{"compound": "RaBa(O₂)₂(4 0 1)", "space_group": "Pnma, No. 62", "method": "r2SCAN+rVV10", "semilocal ionization energy [eV]": 4.02, "semilocal EA [eV]": 0.58}
{"compound": "CuHfF₇(0 0 1)", "space_group": "P2₁, No. 4", "method": "r2SCAN+rVV10", "semilocal ionization energy [eV]": 11.29, "semilocal EA [eV]": 9.52}